DFT results

1. Cd2 Ga3 Zn3 (space group R32), +1% (0001) biaxial strain: HSE cell volume per atom 18.8 Å³ per atom